Eu2OIF [Cmme, #67] by r2SCAN+rVV10 → formation energy -3.08 eV/atom
RbFeO2 [P41212, #92] by DFT (r2SCAN) → computed least direct gap 2.79 eV
KNiFeF6 [P42/mmc] by DFT (PBE) → density 3.51 g/cm³, energy above competing phases 28 meV/atom, cohesive energy 4.13 eV/atom
Os7Si3B5 [P-62m, #189] by DFT (r2SCAN) → density 14.58 g/cm³, energy above competing phases 333 meV/atom, cohesive energy 6.78 eV/atom, states at Fermi level 0.30 per eV per atom
double perovskite Ca2FeWO6 [P21/c, #14] by DFT (r2SCAN) → volume 11.6 Å³/atom
LaAlTeO6 [P-31c] by r2SCAN+rVV10 → shear modulus 66.5 GPa, Young's modulus 174 GPa
SmIr [Pm-3m, #221] by DFT (PBE) → volume 21.5 Å³/atom
TaWC2 [R3m, #160] by DFT (r2SCAN) → density 14.91 g/cm³, energy above competing phases 155 meV/atom, cohesive energy 8.07 eV/atom, states at Fermi level 0.37 per eV per atom
CaMn4Si5O15 [P-1] by r2SCAN+U → formation energy -2.85 eV/atom
Li2NbO3 [C2/m, #12] by r2SCAN+D4 → volume 9.5 Å³/atom
KMnAs [P4/nmm, #129], transition: Néel by r2SCAN+rVV10 fit to orders, mean field → mean-field Néel temperature by the fit to orders 1254 K
Co3MnO4 [Pmn21, #31] by r2SCAN+U → density 5.01 g/cm³, energy above competing phases 8 meV/atom
Li5Zn4Pb [I41/a, #88] by DFT (r2SCAN) → volume 15.6 Å³/atom
Na2InSb [Fm-3m, #225] by DFT (r2SCAN) → bulk modulus 28 GPa
YTi3Se [P4/nmm, #129] by hybrid DFT (HSE06) → computed band gap 0.00 eV
BiCuI4 [Imma, #74] by r2SCAN+rVV10 → formation energy -0.35 eV/atom
CoO(OH) [Pmn21, #31], spin-unpolarized by r2SCAN+rVV10 → computed least direct gap 1.51 eV
ZrTl3 [Pm-3m, #221] by DFT (r2SCAN) → computed band gap 0.00 eV
TlPdF3 [Pm-3m, #221] by r2SCAN linear response, mean field → mean-field Néel temperature by linear response 1039 K
BaAgSeF [Cmme] by hybrid DFT (HSE06) → computed band gap 2.98 eV
alpha-NaFeO2 [R-3m, #166] by hybrid DFT (HSE06) → formation energy -1.75 eV/atom; vs experimental value: formation enthalpy -698 kJ/mol (trigonal, 298 K)
Na3LuSnO5 [C2/m, #12] by DFT (r2SCAN) → volume 12.5 Å³/atom
TlCuBr4 [P4/m, #83] by DFT (r2SCAN) → formation energy -0.44 eV/atom
Mn2VS3 [P63/mcm, #193] by r2SCAN+rVV10 → largest atomic moment 4.22 μB, magnetisation 0.00 T, lead of parallel spins over the best other order -224 meV per magnetic atom